Simulation summary

According to r2SCAN meta-GGA, a dilute C(B) center in beta-tungsten monoboride in Cmcm has a solution energy referenced to the solute chemical potential at saturation of 2.67 eV and a solute relaxation volume of -0.9 Å³ per solute atom. According to r2SCAN with HSE06 band edges, a Si(i) center in K2Ca6Si4O15 in P2/c (in the growth limit that most favours this defect) has a midgap formation energy of 3.53 eV. According to HSE06 hybrid DFT, Ag2GeTe3(11-1) surface in Cc (terminated by Ag over Ag and Te, from the bulk band edges) has an E_vac − E_VBM of 5.34 eV. At the r2SCAN+rVV10 level, ZnCr2Te4(111) surface in Fd-3m (terminated by a half-occupied layer of Cr over Zn) shows a m_loc of the uppermost Cr sites of 3.82 μB. At the r2SCAN meta-GGA level, one niobium and one platinum atom with their lattice sites swapped in A15 Nb3Pt in Pm-3n (charge: 0) shows a defect formation energy E_form of a closely spaced antisite pair of 0.65 eV. According to HSE06 hybrid DFT, a Zn(In) center in YMgInS4 in Imma has an ε(+/-) − E_v of 0.55 eV and an E_c − ε(+/-) of 1.17 eV. At the r2SCAN meta-GGA level, a random alloy of Ta0.722Nb0.278Ge2 in P6222 shows a cell volume per atom of 16.1 Å³/atom. At the r2SCAN+rVV10 with HSE06 band edges level, a Li(Ca) center in CaMg2Bi2 in P-3m1 (in the growth limit that most favours this defect) shows an E_f(q = 0, E_F = E_VBM) of 0.43 eV and an E_f(q = -1, E_F = E_VBM) of 0.45 eV. According to r2SCAN meta-GGA, B2 YMg(111) surface in Pm-3m (terminated by a half-occupied layer of Mg over Y) has a work function φ of 3.03 eV. According to r2SCAN meta-GGA, a random mixed crystal of HfC0.767N0.233 in Fm-3m has a heat of formation of -1.33 eV per atom. At the r2SCAN with HSE06 band edges level, a V(Mo) center in double perovskite Sr2ZnMoO6 in I4/m shows a PL FWHM (300 K, hole capture, initial charge -2) of 0.42 eV. According to r2SCAN meta-GGA, the (013) surface of Y2WO6 in P2/c (ending in half a plane of O over O) has an occupied surface-state energy referenced to the valence band top of 0.48 eV and an isotropic surface stress f (tensile positive) of 2.1 N/m. According to r2SCAN with HSE06 band edges, a V(Sr) center in Sr2Zn2O2SeS in P3m1 (Wyckoff site 1b, x = 1/3, y = 2/3, z = 0.49) has a no-phonon line energy for electron trapping by the defect in charge state -1 of 2.03 eV, a reorganisation energy λ for electron capture by a centre of charge -1 of 0.70 eV, a mean phonon energy E_ph for capture of an electron by the -1 charge state of 30 meV, a lower limit of the Huang-Rhys parameter for electron capture at q = -1 of 23.3, a classical barrier height E_b for radiationless electron capture at defect charge -1 of 0.63 eV and a PL band maximum ħω_max for radiative capture of a CBM electron in charge state -1 of 1.33 eV. At the r2SCAN meta-GGA level, a random mixed crystal of As0.367Ga0.633P in F-43m (remark: The cell didn't keep the structure that is given, since its atoms moved up to 0.9 Å from their sites and it was strained by 7%, so its values are those of a distorted form) shows a cell volume per atom of 21.2 Å³/atom. According to r2SCAN meta-GGA, CaNiGa4(112) surface in Cmcm (terminated by Ga over Ni) has a vertical relaxation of surface gallium (negative towards the centre of the slab) of -0.07 Å. At the r2SCAN+rVV10 with HSE06 band edges level, a Cd(Zn) center in ordered Cd0.5Zn0.5Se in P-4m2 (in the growth limit that most favours this defect) shows an E_f(q = 0, E_F = E_VBM) of 0.00 eV.